We ran hybrid DFT (HSE06) on the (10-10) surface of TaIrCo [P6₃/mmc, #194] (11.0-Å-thick slab) (remark: doubtful: it includes the strain energy of another functional's geometry) and found that its γ_surf is 2.68 J/m².
We ran r2SCAN+SOC on the (101) surface of Rh₃Si [I4/mcm, #140] (6.5-Å-thick slab) and found that its γ_surf is 2.07 J/m².
When the (11-20) surface of LaPdAuAg [R3m] (6.9 Å film) is calculated with PET-OMat-S (machine-learned potential), the γ_surf is 0.84 J/m².
We ran DFT-PBEsol on the (110) surface of magnesium sulfate [I4₁/amd, #141] (11.6-Å-thick slab) and found that its γ_surf is 0.44 J/m².
When the (110) surface of TiNb [Pm-3m] (9.1 Å film) is calculated with DFT (LDA) (remark: doubtful: it includes the strain energy of another functional's geometry), the γ_surf is 2.21 J/m².
We ran hybrid DFT (HSE06) on the (100) surface of Ca₂Sc₂Sb₂P [I4/mmm, #139] (9.7-Å-thick slab) (remark: doubtful: it includes the strain energy of another functional's geometry) and found that its γ_surf is 0.60 J/m².
When the (010) surface of HfPtSi₂ [Pmn2₁, #31] (11.4-Å-thick slab) is calculated with DFT (r2SCAN), the γ_surf is 1.80 J/m².
We ran DFT (r2SCAN) on the (001) surface of CrCo [Pmma, #51] (12.9-Å-thick slab) and found that its γ_surf is 3.19 J/m².